Calculated properties

Q: What does r²SCAN give for Si-substituted Hf site in an a-HfO2 stack with TiN(001) electrodes on both sides and 5.2 more O per square nanometre (3.1 Å from the electrode's outer plane at interface 1, in the amorphous HfO2, at a site bonded to 1 N + 7 O, 8.6×10¹³ per cm²) (remark: one site in one model; the defect moves or rebonds away from this site; only its sign was checked against measurements)?
A: The shift of the electron barrier (positive if the effective work function rises) is -0.15 eV.

Q: What does LAK give for H_i in an m-HfO2(010) stack with Mo(110) electrodes on both sides (1.2 Å from the electrode's outer plane at interface 1, 9.4×10¹³ per cm²) (remark: one site in one model; only its sign was checked against measurements)?
A: The shift of the electron barrier (positive if the effective work function rises) is 0.00 eV.

Q: What does r²SCAN give for interstitial O in a stack of amorphous HfO2 between Pt(111) electrodes (2.9 Å inside the electrode from interface 1, 9.9×10¹³ per cm²) (remark: one site in one model; only its sign was checked against measurements)?
A: The shift of the electron barrier (positive if the effective work function rises) is 0.00 eV.

Task: estimate the r²SCAN result for interstitial H in a stack of monoclinic HfO2(001) between TaC(001) electrodes (3.8 Å inside the electrode from interface 2, 7.5×10¹³ per cm²) (remark: one site in one model; only its sign was checked against measurements).
Answer: shift of the electron barrier (positive if the effective work function rises) 0.01 eV